Calculations on the Ga vacancy at the perfect basal screw dislocation in GaN (space group P63mc) (Burgers vector 1/3⟨11-20⟩, line along ⟨11-20⟩, core structure: shuffle set, in the middle of a six-membered ring, one defect per 12.7 Å of line) with DFT (r2SCAN) (remark: not checked against measurements) yield a Fermi level above the bulk VBM at which the defect at the core changes between charge states +3 and +2 of 0.49 eV, a Fermi level above the bulk VBM at which the defect at the core changes between charge states +2 and 0 of 0.57 eV, a Fermi level above the bulk VBM at which the defect at the core changes between charge states 0 and -1 of 1.39 eV, a Fermi level above the bulk VBM at which the defect at the core changes between charge states -1 and -2 of 1.78 eV, a Fermi level above the bulk VBM at which the defect at the core changes between charge states -2 and -3 of 2.05 eV and a bulk defect level (+3/0) above Ev of 0.08 eV.
With r²SCAN with HSE06 band edges, we obtain for Be_Zr in ZrO2 (zirconium dioxide) (space group P42/nmc) a ZPL of the conduction-band-to-defect transition (initial charge state +3) of 4.38 eV, an E_rel (e⁻ capture at q = +3) of 1.44 eV, an average phonon energy for electron capture in charge state +3 of 64 meV, a Huang–Rhys factor (lower bound) for electron capture in the +3 charge state of 22.5, a classical activation energy for non-radiative electron capture by a centre of charge +3 of 1.50 eV and a photoluminescence linewidth at 300 K for recombination of a conduction-band electron with the defect in charge state +3 of 0.78 eV.